| Formula | Symmetry | Case | Method | Result |
|---|---|---|---|---|
| ordered In₀.₂₅Al₀.₇₅As | Cm, monoclinic | uniaxial ε_[001] = +2%, ε⊥ = 0 | GGA-PBEsol | mean distance to the nearest neighbour 2.488 Å; shortest distance from In to its first shell of neighbours 2.605 Å; longest distance from In to its first shell of neighbours 2.636 Å |
| VReS₃Se | P3m1, trigonal | - | LDA | density of states within about 0.2 eV of the Fermi level 0.934 states/eV per atom; largest spin moment on one atom 0.000 μB |
| ordered Sc₀.₅In₀.₂₅Al₀.₂₅N | Cmmm, orthorhombic | uniaxially strained by +1% along [100] | MACE-MPA-0 (machine-learned potential) | energy relative to the unstrained cell 1.212 meV/atom; uniaxial stress, positive in tension 3.445 GPa |
| Mg₅ZnO₆ | C2/m, monoclinic | -2.4% (001) biaxial strain | PET-OMAD-S (machine-learned potential) | volume 9 Å³/atom |
| wurtzite CuI | P6₃mc, hexagonal | uniaxially strained by +1.6% along [0001] | GGA-PBE | mean transverse strain -0.407 % |
| GeSiP₂O | Cc, monoclinic | - | SevenNet-l3i5 (machine-learned potential) | energy of formation -0.6 eV/atom |
| SnMoSe₄ | P2/m, monoclinic | - | vdW-DF | density of states within about 0.2 eV of the Fermi level 0.550 states/eV per atom |
| SnSTe | P6̄m2, hexagonal | - | PBE+D3(BJ) | volume 25 Å³/atom |
| PtOTe | P3m1 | - | GGA-PBEsol | energy of formation -0.3 eV/atom |
| CdSnO₃ | C2/m, monoclinic | - | GGA-PBEsol | volume 14 Å³/atom |
| L10 NiCu | P4/mmm | - | PW91 | mean Fermi velocity 2.825 10⁵ m/s |
| Sc2Ge2Te5 | P-3m1 | - | rev-vdW-DF2 | mean electron mass 0.50 m_e |